## Sc$_6$AlInN$_8$ (P2/m), -0.5% strain applied along the [010] axis
PBE results
first-shell In bond distance (max.): 2.287 angstrom
average lateral strain: 0.103 %

## In$_2$GaP$_3$ (Imm2), -0.8% strain applied along the [010] axis
PBEsol results
first-shell In bond distance (max.): 2.540 angstrom
average lateral strain: 0.211 %

## Cu$_6$InBi (Pmm2), under biaxial strain of +2.4% in the (001) plane
PBE results
first-shell In bond distance (max.): 2.964 angstrom
ε$_{zz}$ (z normal to the (001) plane): -3.239 %

## Ba$_2$InSbSe$_5$ (Cmc2$_1$), +1.5% strain applied along the [001] axis
PBEsol results
first-shell In bond distance (max.): 2.670 angstrom
average lateral strain: -0.499 %

## InAlN$_2$ (Cm), +1.5% strain applied along the [100] axis
LDA results
first-shell In bond distance (max.): 2.155 angstrom
average lateral strain: -0.419 %

## InAl$_2$N$_3$ (Cmc2$_1$)
r2SCAN results
first-shell In bond distance (max.): 2.156 angstrom

## Mg$_2$AuIn (Pmm2), under biaxial strain of -1% in the (010) plane
PBE results
first-shell In bond distance (max.): 3.427 angstrom
ε$_{zz}$ (z normal to the (010) plane): 0.731 %

## InAlO$_3$ (Cc), +1.5% strain applied along the [010] axis
PBE results
first-shell In bond distance (max.): 2.178 angstrom
average lateral strain: -0.508 %

## In$_2$AlPAs$_2$ (Cm), under 3 GPa
LDA results
first-shell In bond distance (max.): 2.579 angstrom
volume change: -3.899 %

## InPO$_4$ (Pnma), +2.4% strain applied along the [010] axis
r2SCAN results
first-shell In bond distance (max.): 2.312 angstrom
average lateral strain: -0.591 %

## InAuS3 (C2/c), -1.2% biaxial strain in the (100) plane
PBE results
first-shell In bond distance (max.): 2.961 angstrom
ε$_{zz}$ (z normal to the (100) plane): 1.055 %

## yellow InI$_3$, under biaxial strain of +3% in the (001) plane
r²SCAN+D3(BJ) results
first-shell In bond distance (max.): 2.867 angstrom
ε$_{zz}$ (z normal to the (001) plane): -2.994 %

## In2TeS (Ama2)
LDA results
first-shell In bond distance (max.): 4.181 angstrom

## InGa$_3$As$_2$Sb$_2$ (Cmm2), under biaxial strain of +1% in the (001) plane
PBE results
first-shell In bond distance (max.): 2.799 angstrom
ε$_{zz}$ (z normal to the (001) plane): -0.972 %

## InGaSe2 (I222)
PBE results
first-shell In bond distance (max.): 3.451 angstrom

## InGa$_3$O$_6$ (Cm), under 9 GPa
PBEsol results
first-shell In bond distance (max.): 2.344 angstrom
volume change: -10.94 %